Simulation summary

* As1 Ga1 Na1 [C2/m, #12], (001) slab, 14.2 Å thick layer: LAK valence band maximum below the vacuum level 3.06 eV